Simulation summary

| Formula | Symmetry | System | Method | Remark | Result |
|---|---|---|---|---|---|
| La2SbO2 (101) surface | I4/mmm | film thickness 3.8 Å | vdW-DF-cx | doubtful: the cells may differ in a second way, such as a distortion that only some of them made, so their differences needn't come from the stated change | density of states within about 0.2 eV of the Fermi energy 0.477 states/eV per atom |
| Sc5RhGa4 (101) surface | P4/mmm | film thickness 12.9 Å | r2SCAN meta-GGA | doubtful | density of states within about 0.2 eV of the Fermi energy 0.512 states/eV per atom |
| NbRh | - | thin film exposing the (101) face, about 11 Å thick, with vanadium in place of the outermost niobium | r2SCAN meta-GGA | - | density of states within about 0.2 eV of the Fermi energy 0.773 states/eV per atom; spin polarization near E_F 7.54 %; largest local magnetic moment (spin contribution) 2.040 μB |
| RuCo3Ni3 | R3m | - | DFT (PBEsol) | - | density of states within about 0.2 eV of the Fermi energy 1.343 states/eV per atom; spin polarization near E_F -52.72 %; largest local magnetic moment (spin contribution) 1.714 μB |
| Ni6Ga8Al (10-11) surface | R-3 | film thickness 11.1 Å | DFT (PBEsol) | - | density of states within about 0.2 eV of the Fermi energy 0.432 states/eV per atom |
| TaMoN2 (11-20) surface | P-6m2 | film thickness 5.7 Å | optB88-vdW | - | density of states within about 0.2 eV of the Fermi energy 0.446 states/eV per atom |
| Ca2Cu4SiGe (10-10) surface | P-3m1 | film thickness 3.5 Å | optB88-vdW | - | density of states within about 0.2 eV of the Fermi energy 0.413 states/eV per atom |
| CaIrSn | P4/nmm | - | TASK | - | density of states within about 0.2 eV of the Fermi energy 0.416 states/eV per atom |
| AlSnS2 (11-20) surface | R-3m | film thickness 5.2 Å | HISS | - | density of states within about 0.2 eV of the Fermi energy 0.306 states/eV per atom |
| TaRu5Si4 (101) surface | P4/mmm | film thickness 5.7 Å | r2SCAN meta-GGA | - | density of states within about 0.2 eV of the Fermi energy 0.728 states/eV per atom |
| Nb4CuGaC2 | P-6m2 | - | HSE12s | - | density of states within about 0.2 eV of the Fermi energy 0.340 states/eV per atom |
| Ta4NiP (101) surface | P4/mcc | film thickness 3.8 Å | r2SCAN meta-GGA | - | density of states within about 0.2 eV of the Fermi energy 0.817 states/eV per atom |